Computed values

| Crystal | Symmetry | Case | Method | Formation energy [eV per atom] |
|---|---|---|---|---|
| ScMnCo2 | Fm-3m, #225 | - | DFT (PBE) | -0.16 |
| Cs3CeF6 | Fm-3m | - | r2SCAN meta-GGA | -3.45 |
| CuFeCl4 | Cmcm, #63 | - | r²SCAN+rVV10 | -0.98 |
| trigonal K3NaCr2O8 | - | - | DFT (PBE) | -2.03 |
| ScCo3BeB | P6/mmm, #191 | nonmagnetic calculation | r2SCAN meta-GGA | -0.31 |
| LiVO3 | C2/c, #15 | - | r²SCAN+rVV10 | -2.51 |
| CsCu2VSe4 | Ama2, #40 | - | DFT (PBEsol) | -0.71 |
| Pt5SbTe4 | R3m, #160 | - | r2SCAN meta-GGA | -0.37 |
| Cu2MgZrSe4 | I-42m, #121 | - | DFT (PBE) | -0.77 |
| YAl2Si2 | P-3m1, #164 | - | r2SCAN meta-GGA | -0.41 |
| ScInSe3 | R3m, #160 | - | r²SCAN+rVV10 | -1.30 |
| LiInS2 | Cm, #8 | - | r2SCAN meta-GGA | -1.11 |